Simulation summary

At the PBEsol level, LaTaN$_2$O [P3$_2$21, No. 154] shows an energy of formation of -2.1 eV per atom.

According to r²SCAN+rVV10, GeSi$_6$C$_3$ [R3m, No. 160] (external pressure of 4.5 GPa) has a density of states within about 0.2 eV of the Fermi level of 0.284 states/eV per atom.

According to r²SCAN-L, YPd2Al [P63/mmc] (+2% biaxial strain in the (0001) plane) (remark: doubtful) has an energy relative to the unstrained cell of 7.960 meV/atom.

At the HSE06 level, Al$_7$As$_3$Sb$_4$ [R3, No. 146] (in the Ga$_7$As$_3$Sb$_4$ lattice) shows a calculated band gap of 1.8 eV.

According to BLYP, Cu3Au-type MnPt$_3$ has an energy of formation of -0.4 eV per atom.

According to rev-vdW-DF2, SbI$_2$ [C2/m, No. 12] has a shear modulus (Hill average) of 6.33 GPa, a Young's modulus (Hill average) of 16.58 GPa and a Poisson's ratio (Hill average) of 0.309.

According to PBEsol, RhPt3 [P4/nmm] has a density of 19.51 g/cm³, a mean distance to the nearest neighbour of 2.710 Å, a lattice constant a of 2.737 Å, a lattice constant c of 15.63 Å and a mean distance from the Rh site to its 12 nearest neighbours of 2.701 Å.

At the HSE06 level, Cs$_2$PtAs$_2$ [Cmcm, No. 63] (remark: doubtful: it includes the strain energy of another functional's geometry) shows an energy of formation of -0.6 eV per atom.

At the HSE06 level, Ba2CdBi2 [Cmc21] (on the lattice of Ba2MgBi2) shows a calculated band gap of 0.4 eV.

At the PBEsol level, CsHN2MoO9 [P21/c] (remark: without LO-TO splitting) shows a top optical phonon of 2976 cm⁻¹.

At the r2SCAN level, ScIn$_3$C$_3$ [P6$_3$/mmc, No. 194] shows a calculated band gap of 0.6 eV.

According to r2SCAN, EuAg [Pnma, No. 62] has a longitudinal speed of sound in a polycrystal of 2.754 km/s, a transverse speed of sound in a polycrystal of 1.435 km/s and an elastic Debye temperature of 155.9 K.